DFT results

At the r2SCAN+rVV10 shifted to the HSE06 gap level, CsLuSe2 [R-3m] shows an E_onset (direct absorption, α = 1/μm) of 3.41 eV, a theoretical energy difference ΔE (absorption onset minus band gap) of 0.84 eV, an E_onset (direct absorption, α = 10/μm) of 3.51 eV, a direct absorption coefficient at 589 nm of 0.00 per μm and a maximum theoretical PV efficiency for a 0.5-micrometer-thick absorber (direct absorption only) of 1.2 %.

According to r2SCAN shifted to the HSE06 gap, radium carbonate [Pnma] has an E_onset (direct absorption, α = 1/μm) of 7.18 eV, a theoretical energy difference ΔE (absorption onset minus band gap) of 0.95 eV, an E_onset (direct absorption, α = 10/μm) of 7.87 eV, a direct absorption coefficient at 589 nm of 0.00 per μm and a maximum theoretical PV efficiency for a 0.5-micrometer-thick absorber (direct absorption only) of 0.0 %.

At the r2SCAN shifted to the HSE06 gap+SOC level, K3Na2I3Br2 [I4/mmm] shows an E_onset (direct absorption, α = 1/μm) of 4.25 eV, a theoretical energy difference ΔE (absorption onset minus band gap) of 0.08 eV, an E_onset (direct absorption, α = 10/μm) of 5.69 eV, a direct absorption coefficient at 589 nm of 0.00 per μm and a maximum theoretical PV efficiency for a 0.5-micrometer-thick absorber (direct absorption only) of 0.0 %.

According to r2SCAN shifted to the HSE06 gap+SOC, H3SI [R3m] has an E_onset (direct absorption, α = 1/μm) of 4.63 eV, a theoretical energy difference ΔE (absorption onset minus band gap) of 0.18 eV, an E_onset (direct absorption, α = 10/μm) of 4.75 eV, a direct absorption coefficient at 589 nm of 0.00 per μm and a maximum theoretical PV efficiency for a 0.5-micrometer-thick absorber (direct absorption only) of 0.0 %.

According to r2SCAN+rVV10 shifted to the HSE06 gap, Ra2ThS4 [Pbam] has an E_onset (direct absorption, α = 1/μm) of 3.85 eV, a theoretical energy difference ΔE (absorption onset minus band gap) of 0.38 eV, an E_onset (direct absorption, α = 10/μm) of 4.20 eV, a direct absorption coefficient at 589 nm of 0.00 per μm and a maximum theoretical PV efficiency for a 0.5-micrometer-thick absorber (direct absorption only) of 0.4 %.

At the r2SCAN+U+rVV10 shifted to the HSE06 gap level, thallium manganese trichloride [Pnma] shows an E_onset (direct absorption, α = 1/μm) of 4.06 eV, a theoretical energy difference ΔE (absorption onset minus band gap) of 0.35 eV, an E_onset (direct absorption, α = 10/μm) of 5.11 eV, a direct absorption coefficient at 589 nm of 0.00 per μm and a maximum theoretical PV efficiency for a 0.5-micrometer-thick absorber (direct absorption only) of 0.0 %.

At the r2SCAN+rVV10 shifted to the HSE06 gap level, CmOI [P4/nmm] shows an E_onset (direct absorption, α = 1/μm) of 4.53 eV, a theoretical energy difference ΔE (absorption onset minus band gap) of 0.10 eV, an E_onset (direct absorption, α = 10/μm) of 4.95 eV, a direct absorption coefficient at 589 nm of 0.00 per μm and a maximum theoretical PV efficiency for a 0.5-micrometer-thick absorber (direct absorption only) of 0.0 %.

According to r2SCAN shifted to the HSE06 gap, CsRb2Sn2F7 [C2/m] has an E_onset (direct absorption, α = 1/μm) of 4.46 eV, a theoretical energy difference ΔE (absorption onset minus band gap) of 0.27 eV, an E_onset (direct absorption, α = 10/μm) of 5.00 eV, a direct absorption coefficient at 589 nm of 0.00 per μm and a maximum theoretical PV efficiency for a 0.5-micrometer-thick absorber (direct absorption only) of 0.0 %.

According to r2SCAN shifted to the HSE06 gap, MgCdTi2O6 [R3] has an E_onset (direct absorption, α = 1/μm) of 5.02 eV, a theoretical energy difference ΔE (absorption onset minus band gap) of 0.18 eV, an E_onset (direct absorption, α = 10/μm) of 5.17 eV, a direct absorption coefficient at 589 nm of 0.00 per μm and a maximum theoretical PV efficiency for a 0.5-micrometer-thick absorber (direct absorption only) of 0.0 %.

At the r2SCAN shifted to the HSE06 gap level, YAgS2 [P2/m] shows an E_onset (direct absorption, α = 1/μm) of 3.16 eV, a theoretical energy difference ΔE (absorption onset minus band gap) of 0.17 eV, an E_onset (direct absorption, α = 10/μm) of 3.62 eV, a direct absorption coefficient at 589 nm of 0.00 per μm and a maximum theoretical PV efficiency for a 0.5-micrometer-thick absorber (direct absorption only) of 3.4 %.

At the r2SCAN shifted to the HSE06 gap level, YAuO3 [Pbcm] shows an E_onset (direct absorption, α = 1/μm) of 3.86 eV, a theoretical energy difference ΔE (absorption onset minus band gap) of 0.09 eV, an E_onset (direct absorption, α = 10/μm) of 4.26 eV, a direct absorption coefficient at 589 nm of 0.00 per μm and a maximum theoretical PV efficiency for a 0.5-micrometer-thick absorber (direct absorption only) of 0.2 %.

According to r2SCAN+rVV10 shifted to the HSE06 gap, Na3ErBr6 [C2] (remark: 4f levels left out) has an E_onset (direct absorption, α = 1/μm) of 5.95 eV, a theoretical energy difference ΔE (absorption onset minus band gap) of 0.19 eV, an E_onset (direct absorption, α = 10/μm) of 6.12 eV, a direct absorption coefficient at 589 nm of 0.00 per μm and a maximum theoretical PV efficiency for a 0.5-micrometer-thick absorber (direct absorption only) of 0.0 %.

At the r2SCAN+rVV10 shifted to the HSE06 gap level, C5H9CdClN2S3 [P-1] shows an E_onset (direct absorption, α = 1/μm) of 5.05 eV, a theoretical energy difference ΔE (absorption onset minus band gap) of 0.15 eV, an E_onset (direct absorption, α = 10/μm) of 5.25 eV, a direct absorption coefficient at 589 nm of 0.00 per μm and a maximum theoretical PV efficiency for a 0.5-micrometer-thick absorber (direct absorption only) of 0.0 %.

At the r2SCAN+U shifted to the HSE06 gap level, Mg2CrV3O8 [R-3] shows an E_onset (direct absorption, α = 1/μm) of 2.95 eV, a theoretical energy difference ΔE (absorption onset minus band gap) of 0.18 eV, an E_onset (direct absorption, α = 10/μm) of 3.02 eV, a direct absorption coefficient at 589 nm of 0.00 per μm and a maximum theoretical PV efficiency for a 0.5-micrometer-thick absorber (direct absorption only) of 4.9 %.

According to r2SCAN+rVV10 shifted to the HSE06 gap, C20H17F5N2O2 [P1] has an E_onset (direct absorption, α = 1/μm) of 5.61 eV, a theoretical energy difference ΔE (absorption onset minus band gap) of 0.28 eV, an E_onset (direct absorption, α = 10/μm) of 5.85 eV, a direct absorption coefficient at 589 nm of 0.00 per μm and a maximum theoretical PV efficiency for a 0.5-micrometer-thick absorber (direct absorption only) of 0.0 %.

According to r2SCAN shifted to the HSE06 gap+SOC, K2NaBiF6 [P21/c] has an E_onset (direct absorption, α = 1/μm) of 5.54 eV, a theoretical energy difference ΔE (absorption onset minus band gap) of 0.04 eV, an E_onset (direct absorption, α = 10/μm) of 5.54 eV, a direct absorption coefficient at 589 nm of 0.00 per μm and a maximum theoretical PV efficiency for a 0.5-micrometer-thick absorber (direct absorption only) of 0.0 %.